Calculated properties

Within r2SCAN+U, Sr2La6Cu3IrO16 [C2/m] is found to have a magnitude of the spin contribution to the copper magnetic moment in the presence of SOC of 0.62 Bohr magnetons, a magnitude of the spin contribution to the iridium magnetic moment in the presence of SOC of 0.43 Bohr magnetons and a net spin moment with SOC of 1.86 μB per formula unit.